DFT results

[HSE06 on r2SCAN geometries] low-density a-InGaZnO4 model with ρ = 5.24 g·cm⁻³, O atom (bonded to 1 Ga and 3 Zn; to 1 Ga and 2 Zn without the defect; 3.40 Å from the defect) at an O vacancy (charge +2; the missing O was bonded to 1 In, 2 Ga and 1 Zn; nearest metals Ga at 1.9 Å, Ga at 2.0 Å, Zn at 2.1 Å, In at 2.5 Å and Zn at 3.7 Å) (remark: such values missed their lab check; a learned potential made the glass; includes a lasting rearrangement of the glass): nuclear quadrupole coupling constant C_Q of ¹⁷O = -1.73 MHz